DFT results

HSE predicts that orthorhombic Pb2Sn2SeSTe2 [#25] (remark: doubtful: it includes the strain energy of another functional's geometry) has an energy relative to the composition-weighted average of PbSnSeTe and PbSnSTe in their Pmm2 forms of 1.799 meV/atom.